DFT results

With ωB97M-V//r2SCAN+rVV10, we obtain for the etch step (*O)Si(CH3)3 + FNO(g) → (*O)SiF(CH3)2 + CH3(NO)(g) (FNO replacing CH3) on α-cristobalite SiO2(101) with 2.4 -OSi(CH3)3 nm⁻² and 2.4 OH nm⁻² (1.63 nm² cell) (remark: r2SCAN+rVV10 missed its lab check on barriers; a lower path may exist) a reaction barrier with respect to the adsorbed reactant of 1.47 eV, an apparent activation barrier relative to the separated reactants of 1.36 eV and an overall energy barrier, desorption included (largest energy rise from any state to any later state) of 1.47 eV.
With RPBE//r2SCAN+rVV10, we obtain for the reaction SiH2Br2(g) → SiH2Br* + Br* (dissociative adsorption; the two halves go to the two atoms of one dimer) at whichever two nearby dimer atoms give the lowest path (bare Si and bare Si) on clean Si(001)-2×1 (2.36 nm² cell) (remark: r2SCAN+rVV10 missed its lab check on barriers) an activation energy with respect to the adsorbed reactant of 0.05 eV, a relative energy of the transition state (zero = separated reactants) of 0.06 eV and a reverse barrier of 1.69 eV.